{"formula": "AlIBr2", "sg": "Cm", "case": "temperature: 300, carriers: holes, doping: 19", "xc": "strained cells' stresses (r²SCAN+rVV10)", "longitudinal modulus, as AMSET was given it [GPa]": 33}
{"formula": "LiZnGa intermetallic", "sg": "P-6m2", "xc": "r²SCAN, with faces that a learned potential relaxed and DFT didn't", "formation energy of a 5 nm particle, from slabs that a learned potential relaxed and DFT didn't [eV per atom]": -0.128}
{"formula": "lithium zinc molybdenum nitride Li2ZnMo2N4", "sg": "R3m", "xc": "GGA-PBEsol", "density [g/cm³]": 6.37}
{"formula": "K3GeClF6", "sg": "P4/mbm", "xc": "r²SCAN", "net moment [μB per atom]": 0.0}
{"formula": "monoclinic double perovskite Sr2CrSbO6", "sg": "C2/m", "xc": "r²SCAN+U", "energy of formation [eV per atom]": -2.6}
{"formula": "layered perovskite K2MgF4", "xc": "r²SCAN", "volume [Å³ per atom]": 15}
{"formula": "lithium calcium gold phosphide LiCa2AuP2", "sg": "Pnma", "xc": "r²SCAN", "static permittivity": 28}
{"formula": "AuTh2N2", "sg": "I4/mmm", "xc": "r²SCAN, from the Fermi surface", "mean plasma frequency [eV]": 3.37}
{"formula": "potassium sodium selenide KNaSe3", "sg": "Cmc21", "xc": "GGA-PBE", "density [g/cm³]": 3.46, "energy above competing phases [meV/atom]": 27, "cohesive energy [eV/atom]": 2.68}
{"formula": "cesium tetrahydroaluminate", "sg": "I41/amd", "xc": "LDA", "depth of absorption at 30.4 nm by TDDFT [nm]": 157.8, "depth of absorption at 58.4 nm by TDDFT [nm]": 20.7, "reflectance at 30.4 nm by TDDFT [%]": 0.17, "reflectance at 58.4 nm by TDDFT [%]": 3.7, "depth of absorption at 30.4 nm over that at 58.4 nm": 7.6}
{"formula": "CsCl-type YZn", "xc": "PBEsol, quasi-harmonic to first order", "mean linear thermal expansion at 300 K by PBEsol [10⁻⁶/K]": 11.7, "mean linear thermal expansion from 300 to 1000 K by PBEsol [10⁻⁶/K]": 11.9, "mean Grüneisen parameter at 300 K by PBEsol": 1.22, "thermal pressure coefficient at 300 K by PBEsol [MPa/K]": 2.31}
{"formula": "RbLuO2", "sg": "I-42d", "xc": "HSE", "theoretical band gap [eV]": 4.4}